We ran r²SCAN on K3TcO2(CN)4 [#2] and found that its O NQCC (absolute value) is 4.58 MHz and its highest zero-field quadrupole resonance frequency of the O nuclei is 1.37 MHz.
We ran r²SCAN on Pd14CuAs [#38] and found that its As NQCC (absolute value) is 36.3 MHz and its highest zero-field quadrupole resonance frequency of the As nuclei is 18.4 MHz.
When La2PtIn [#63] is calculated with r²SCAN, the In NQCC (absolute value) is 223 MHz and the highest zero-field quadrupole resonance frequency of the In nuclei is 36.6 MHz.
When AgPbAsO4 [#2] is calculated with r²SCAN, the As NQCC (absolute value) is 7.74 MHz and the highest zero-field quadrupole resonance frequency of the As nuclei is 4.15 MHz.
When Ca2Pt2Ga [#71] is calculated with r²SCAN, the Ga NQCC (absolute value) is 47.4 MHz and the highest zero-field quadrupole resonance frequency of the Ga nuclei is 24.4 MHz.
When NiPdPtZn [#119] is calculated with r²SCAN, the Pd NQCC (absolute value) is 70.9 MHz, the highest zero-field quadrupole resonance frequency of the Pd nuclei is 21.3 MHz, the V_zz(Zn) is -1.55 ×10²¹ V/m², the electric field gradient asymmetry η at the zinc nucleus is 0.00, the Zn NQCC (absolute value) is 4.59 MHz and the highest zero-field quadrupole resonance frequency of the Zn nuclei is 1.38 MHz.
We ran r²SCAN+rVV10 on Cs2Rb3LiI6 [C2/m] and found that its Li NQCC (absolute value) is 0.060 MHz and its highest zero-field quadrupole resonance frequency of the Li nuclei is 0.030 MHz.
We ran r²SCAN on Ba2Pd6BSb [R-3m] and found that its Pd NQCC (absolute value) is 91.1 MHz, its highest zero-field quadrupole resonance frequency of the Pd nuclei is 26.1 MHz, its V_zz(B) is 0.30 ×10²¹ V/m², its electric field gradient asymmetry η at the boron nucleus is 0.00, its B NQCC (absolute value) is 0.293 MHz and its highest zero-field quadrupole resonance frequency of the B nuclei is 0.146 MHz.
When BaPbOS [Pca21] is calculated with r²SCAN+rVV10, the S NQCC (absolute value) is 10.1 MHz and the highest zero-field quadrupole resonance frequency of the S nuclei is 5.75 MHz.
When Ca2Mg6In3 [#189] is calculated with r²SCAN, the In NQCC (absolute value) is 117 MHz and the highest zero-field quadrupole resonance frequency of the In nuclei is 19.2 MHz.
When CaAu10Zn2 [#69] is calculated with r²SCAN, the Zn NQCC (absolute value) is 12.9 MHz and the highest zero-field quadrupole resonance frequency of the Zn nuclei is 3.79 MHz.
When ErSI [#59] is calculated with r²SCAN+rVV10, the I NQCC (absolute value) is 196 MHz and the highest zero-field quadrupole resonance frequency of the I nuclei is 58.6 MHz.
We ran r²SCAN on Sc3MnIn3Ge2 [P-62m] and found that its Mn NQCC (absolute value) is 12.8 MHz, its highest zero-field quadrupole resonance frequency of the Mn nuclei is 3.85 MHz, its V_zz(In) is -10.2 ×10²¹ V/m², its electric field gradient asymmetry η at the indium nucleus is 0.41, its In NQCC (absolute value) is 191 MHz and its highest zero-field quadrupole resonance frequency of the In nuclei is 31.4 MHz.
We ran r²SCAN on Cu2Au3Zn2 [#12] and found that its Zn NQCC (absolute value) is 19.4 MHz and its highest zero-field quadrupole resonance frequency of the Zn nuclei is 5.80 MHz.
When Hf2Rh5Al [#55] is calculated with r²SCAN, the Al NQCC (absolute value) is 5.11 MHz and the highest zero-field quadrupole resonance frequency of the Al nuclei is 1.42 MHz.
When Rb2CuAgH4 [Fddd] is calculated with r²SCAN, the H NQCC (absolute value) is 0.027 MHz and the highest zero-field quadrupole resonance frequency of the H nuclei is 0.026 MHz.